First-principles data

When a surface F atom (bonded to Hf, and to Mo of the adsorbate; level with the adsorbate-free surface's top heavy atom) beside intact adsorbed MoOCl4 on fluorinated monoclinic HfO2(-111), with 18.3 F per nm² (coverage 0.76 per nm²) is calculated with HSE06 ΔSCF on r2SCAN+rVV10 geometries (remark: its lab check passed, but had no case like this; the surface is metastable, as it has a lower form), the F 1s core-level binding energy (CLBE, from the surface's pre-adsorption vacuum level, aligned to one measured peak) is 691.33 eV.